[r2SCAN+rVV10] InI₃ (C2/c): energy above hull = 54 meV/atom, cohesive energy = 2.31 eV/atom, density = 4.53 g/cm³, formation energy with spin-orbit coupling = -0.551 eV/atom [experimental value: InI3 (P21/c): cohesive energy = 2.06 eV per atom (heats of formation), density = 4.68 g/cm³, formation enthalpy = -0.6167 eV/atom (298 K)]
[r²SCAN] Sc₄MgRh₂Zn (R3̄m): states at the Fermi level = 0.63 per eV per atom
[r²SCAN] MgAgAuAl (F4̄3m): colour CIELAB (L*) = 85, colour CIELAB (a*) = 0.00, colour CIELAB (b*) = -8, colour CIELAB (C*) = 8
[r²SCAN] HfZrAl₂ (P4/mmm): interband ε2 (3 eV) = 14, interband ε2 (5 eV) = 9.9
[r²SCAN] Sc₄MgRhGa₂ (R3̄m): mean Bader charge (Sc) = 1.40 e, mean Bader charge (Mg) = 1.22 e, mean Bader charge (Rh) = -2.19 e, mean Bader charge (Ga) = -2.32 e
[r²SCAN] Y₃RuZn₂ (P4/mmm): electrons per atom (filled shells, Y 4d) = 2.3, band centre from the Fermi level (filled shells, Y 4d) = -1.78 eV, electrons per atom (filled shells, Ru 4d) = 7.5, band centre from the Fermi level (filled shells, Ru 4d) = -1.71 eV, electrons per atom (filled shells, Zn 3d) = 9.9, band centre from the Fermi level (filled shells, Zn 3d) = -7.21 eV
[r²SCAN] Ca₂Ni₄Ge₃P (P4mm): calculated band gap = 0.00 eV
[r²SCAN] Y3Rh4Sn4 (Immm): interband ε2 (3 eV) = 10, interband ε2 (5 eV) = 8.8
[r²SCAN] TeSe3O9 (Cc): elastic constant (C44) = 27.6 GPa, elastic constant (C55) = 25.9 GPa, elastic constant (C66) = 22.4 GPa, elastic constant (C15) = 3.1 GPa, elastic constant (C25) = 11.0 GPa, elastic constant (C35) = -6.7 GPa
[r²SCAN] Fe₇Al₂ (P3̄m1): energy of formation = -0.16 eV per atom
[r²SCAN] Hf₂Cu₂Al (P4/mbm): interband ε2 (3 eV) = 12, interband ε2 (5 eV) = 7.7
[r2SCAN+U+rVV10] KV₂Br₆ (C2/m): volume = 30.4 Å³ per atom
[r2SCAN+rVV10] SnBi₃Sb₄ (Amm2): volume = 32.0 Å³ per atom
[r²SCAN] FeB (I4₁/amd): nearest neighbours (B–B) = 1.77 Å, nearest neighbours (Fe–B) = 2.16 Å
[r²SCAN] CaPtZn₂Ga (Imm2): shear modulus = 20.0 GPa, Young's modulus = 55.4 GPa, Poisson ratio = 0.39, density = 7.86 g/cm³, hydrostatic bulk modulus = 77.0 GPa, universal anisotropy index = 0.75
[r2SCAN+rVV10] InF (Pnma): unscreened plasma energy of free electrons = 1.85 eV, least unscreened plasma energy over polarisations = 1.08 eV, lowest plasmon = 0.67 eV, width of clear window above plasmon = 0.44 eV, sunlight absorbed by an opaque piece = 71 %, daylight through a 10 nm film = 54 %
[r²SCAN] Pd₅AuH₄ (C2/m): absorption of a small sphere in water (400 to 700 nm) = 23 μm²/μm³, absorption of a small sphere in water (700 to 1350 nm) = 5.2 μm²/μm³
[r²SCAN] Co₂AlGe (P4/mmm): magnetisation = 0.34 T, spin polarisation at Fermi level = 41 %
[r²SCAN] V2FeCoIr2Al2 (P-4m2): shear modulus = 100 GPa, Young's modulus = 260 GPa, Poisson ratio = 0.30, density = 10.4 g/cm³, hydrostatic bulk modulus = 212 GPa, universal anisotropy index = 0.90
[r²SCAN] LaFeNiSi2 (I-4m2): log moment slope with log volume = 1.08, hydrostatic bulk modulus = 110 GPa
[r2SCAN+rVV10] C₁₅H₁₃ClN₂OS (P1̄): energy of formation = -0.07 eV per atom
[r2SCAN+U] Sr₃Ti₂NbO₉ (P3̄m1): resistivity times mean free path along worst axis = 24.7 ×10⁻¹⁶ Ω m²
[r²SCAN] Ta2NbGa (P4/mmm): colour CIELAB (L*) = 81, colour CIELAB (a*) = 1, colour CIELAB (b*) = 2, colour CIELAB (C*) = 3
[r²SCAN] V₂Fe₂Co₂GaAl (P4̄m2): log moment slope with log volume = 2.41, hydrostatic bulk modulus = 181 GPa
[r2SCAN+rVV10] CsZnNpSe₃ (Cmcm): net moment = 0.67 μB per atom
[r2SCAN + spin-orbit coupling] In₃I₂Cl (I4/mmm): valence spin splitting = 0.00 meV, valence spin splitting coefficient α = 0.00 eV Å, conduction spin splitting = 0.00 meV, conduction spin splitting coefficient α = 0.00 eV Å
[r2SCAN+U] BaSrLaWO6 (P222): mean Bader charge (Ba) = 1.58 e, mean Bader charge (Sr) = 1.64 e, mean Bader charge (La) = 2.08 e, mean Bader charge (W) = 2.87 e, mean Bader charge (O) = -1.36 e
[r²SCAN] BaCa₄Si₃ (P4/mmm): reflectance (450 nm) = 45 %, reflectance (550 nm) = 39 %, reflectance (633 nm) = 35 %, reflectance (650 nm) = 35 %
[HSE06] C₁₈H₂₀CuN₄O₆ (P1̄): calculated least direct gap = 3.84 eV
[r2SCAN+U] La2Co2O5 (Pnma): calculated band gap = 2.49 eV
[r²SCAN] SmPtGe₂ (Immm): states at the Fermi level = 0.28 per eV per atom
[r2SCAN+rVV10] Tl4N2Br5 (C2/m): electrons per atom (filled shells, Br 4p) = 5.3, band centre from the Fermi level (filled shells, Br 4p) = -1.98 eV